{"compound": "TiScN2", "space_group": "#166", "method": "r²SCAN", "resistivity times mean free path [10⁻¹⁶ Ω m²]": 9.9, "resistivity times mean free path, along the best axis [10⁻¹⁶ Ω m²]": 9.9, "resistivity times mean free path, along the worst axis [10⁻¹⁶ Ω m²]": 9.9, "spin polarisation of the current, negative for the minority spin [%]": 0.00}
{"compound": "V3S4", "space_group": "#12", "method": "r²SCAN", "largest atomic moment [μB]": 1.84, "magnetisation [T]": 0.00, "size of the spin polarisation at Fermi level [%]": 0.00, "lead of parallel spins over the best other order [meV per magnetic atom]": -107}
{"compound": "Al2CoMn", "space_group": "#139", "system": "(101) face", "method": "r²SCAN", "work function [eV]": 3.8}
{"compound": "cubic ZnS", "system": "(110) face, slab: large", "method": "the study of adsorption in HSE06 (starting from r2SCAN's structures)", "adsorption energy of H by HSE06 [eV]": 1.83}
{"compound": "chalcopyrite MgSiAs2", "space_group": "#122", "method": "r2SCAN+rVV10 for the defects, against the other code's G0W0 band edges", "p-type doping limit above G0W0's valence-band top [eV]": 0.52, "n-type doping limit below G0W0's conduction-band bottom [eV]": -0.13}
{"compound": "Ru4TaSc3", "space_group": "#139", "system": "(314) face", "method": "r²SCAN", "work function [eV]": 3.6}
{"compound": "Zn4Rh2Li3", "space_group": "#164", "method": "BEEF-vdW", "formation energy [eV/atom]": -0.4}
{"compound": "ZrTa5C6", "space_group": "C2/m", "method": "r²SCAN", "adsorption energy of H by r2SCAN [eV]": 0.03, "adsorption energy of Cl by r2SCAN [eV]": -1.70, "adsorption energy of H less that of Cl by r2SCAN [eV]": 1.73}
{"compound": "Heusler MnRu2Si", "method": "r²SCAN", "volume [Å³/atom]": 13}
{"compound": "Cu2Ba2S3", "space_group": "#12", "system": "interstitial Li (Li(i))", "method": "r2SCAN+rVV10, against HSE06's band edges", "defect's donor level, below the conduction-band bottom [eV]": 0.28, "defect's acceptor level, above the valence-band top [eV]": 1.23, "defect's deepest level, from the nearer band edge [eV]": 0.28}
{"compound": "ScBiO3", "space_group": "#161", "method": "r2SCANh", "theoretical least direct gap [eV]": 4.41, "theoretical band gap with spin-orbit coupling [eV]": 3.89, "density [g/cm³]": 7.28, "energy above competing phases [meV/atom]": 31}
{"compound": "Co8BO16P3F4", "space_group": "#1", "method": "r2SCAN+U", "theoretical band gap [eV]": 0.6}
{"compound": "ordered GeTe0.2Se0.8", "space_group": "#160", "system": "(11-20) face", "method": "r2SCAN+rVV10", "surface energy [J/m2]": 0.4}
{"compound": "CoMn3Sc2", "space_group": "#63", "method": "r²SCAN", "bulk modulus [GPa]": 85}
{"compound": "Ga4Sc2Ba6O15", "space_group": "#9", "method": "r2SCAN, of the electrons alone, at long wavelengths", "birefringence": 0.013, "refractive index": 1.978}
{"compound": "GaLuN2", "space_group": "#33", "system": "(320) face", "method": "r²SCAN", "surface energy [J/m2]": 1.6}